Calculated properties

formula, symmetry, case, method, height above the unrelaxed step edge [Å], offset from the unrelaxed step edge towards the lower terrace [Å], shortest Pt-Cu distance [Å]
copper (Cu), Fm3̄m, "platinum impurity atom on the (111) facet, unreconstructed stepped (332) surface, 11.7 Å wide terraces, close-packed B steps with triangular microfacets, decorated with one Pt adatom every 7.6 Å along the edge", DFT-PBEsol, -0.11, 2.08, 2.45